Calculated properties

Formula, Case, Method, Remark, ΔQ (-2/-3) [amu^½ Å], Largest single-atom relaxation between charge states -2 and -3 [angstrom]
monoclinic hafnium oxide, "H interstitial complexed with Ba substituting for Hf, total magnetization (μB): 1 for q = -2, 0 for q = -3", HSE06 hybrid DFT, one charge is never the lowest (negative U), 4.03, 0.36